First-principles data

When a Ga atom (neighbours O at 1.80, 1.83 and 1.90 Å; nearest metal In at 2.95 Å; 1.83 Å from the defect) with the most spin in its sphere at an O vacancy (charge +1; the missing O was bonded to 2 In and 1 Ga; nearest metals Ga at 1.8 Å, In at 2.0 Å, In at 2.5 Å, Ga at 3.5 Å and In at 3.5 Å) in a-InGaZnO4 model prepared by cooling at 270 K/ps is calculated with LAK on r2SCAN geometries (remark: a learned potential made the glass; this form is never the stable one in HSE06), the s-channel spin population in the atom's projector augmented-wave sphere is 0.114 electrons, the p-orbital spin population in the atom's PAW sphere is 0.110 electrons and the local d spin magnetization in the PAW sphere is 0.003 electrons.
When H2O adsorbed on Si(100)-(2×1), with one NH2 and one H on each dimer, and every NH2 on the same side of the row (coverage 0.85 per nm², intact) is calculated with ωB97M-V//r2SCAN+rVV10 (remark: not checked against measurements), the binding energy to the surface (negative if bound) is -0.53 eV.
We ran RPBE ΔSCF on r2SCAN+rVV10 geometries on a Cl atom (in Cl3Si; bonded to Si, and to Ir of the surface) of reacted SiCl4 (split into Cl3Si (on Ir) and Cl (on Ir)) on bare Ir(111) (coverage 0.98 per nm²) (remark: not checked against measurements; other products may be lower) and found that its Cl 2p3/2 BE shift (after adding the work function of the surface without adsorbates, reference: Cl attached to Si in SiCl4 vapor) is -2.35 eV.
When H2 adsorbed on a full inhibitor layer of octylphosphonic acid (bound by OctPO3H2 + OH* → PC8H18O3* + H2O; 0.7 per nm²) on SiOCH model surface of methylated a-SiO2 (2.8 Si-CH3/nm², 1.4 OH/nm²) (cell footprint 1.45 nm²) is calculated with optB88-vdW//r2SCAN+rVV10 (remark: r2SCAN+rVV10 missed its lab check on layers' densities and losses; one patch of a glass that a learned potential made; the slab may have a lower form), the adsorption energy for molecular (undissociated) adsorption, negative if favorable is -0.21 eV.
We ran r2SCAN+rVV10 on the band of the rock of CH2 bonded to C and Si (mixed with the bend of NH bonded to two Si; rock of CH2 bonded to two C; the lower in wavenumber of 2 such; one mode per cell) at the reacting site after the step N-H* + Si(nPr)Cl3 → N-Si(nPr)Cl2* + HCl on β-Si3N4(0001) with 6.0 NH2 and 6.0 NH per nm² (1.5 nm² cell) (remark: such values missed their lab check in r2SCAN+rVV10; the product may have lower forms; less sure, as it couples to atoms that were held) and found that its band position (harmonic approximation) is 681 cm-1.
When substitutional C on the Si site at the (3,1) single Shockley stacking fault on the (0001) plane in silicon carbide (space group P63mc, #186) (4H polytype, Zhdanov notation read towards the Si face, charge state 0) is calculated with HSE06 on r2SCAN geometries (VASP) (remark: not checked against measurements), the stacking-fault segregation energy (site closest to the fault plane, bulk k-site reference, negative if favorable) is 0.021 eV and the segregation energy E_seg from the bulk cubic (k) site to the most favourable site near the fault (negative for binding) is -0.009 eV.
We ran LAK + Boltzmann transport with a constant mean free path on Y3In5 (space group Cmcm, #63) (DFT-r2SCAN optimised structure, b0 < a0 < c0) (remark: the same calculation in r2SCAN missed its lab check; the mean Hall coefficient's sign depends on the scattering that is assumed) and found that its initial slope dρ_H/dB of the ordinary Hall resistivity for B ∥ a at 295 K (negative if electron-like) is 0.699 ×10⁻¹⁰ m³/C, its ordinary Hall coefficient for B ∥ b and ωcτ ≪ 1 at 295 K (RH < 0 for electrons) is -1.34 ×10⁻¹⁰ m³/C, its low-field ordinary Hall coefficient RH at 295 K for B ∥ c is 0.106 ×10⁻¹⁰ m³/C and its orientation-averaged normal Hall coefficient at 295 K (low field, negative for n-type conduction) is -0.178 ×10⁻¹⁰ m³/C.
We ran HSE06-D3(BJ)//r2SCAN+rVV10 on the reaction O-H* + Ru(C6H6)(chd) → O-Ru(chd)(C6H6·H)* (Ru(C6H6)(chd) = (benzene)(1,3-cyclohexadiene)ruthenium) on amorphous Al2O3 with 7.2 OH per nm² (1.11 nm² cell) (remark: r2SCAN+rVV10 missed its lab check on barriers; a lower path may exist; includes a surface proton's move; one patch of a glass that a learned potential made; the slab has a lower form) and found that its Ea from the adsorbed state is 2.23 eV.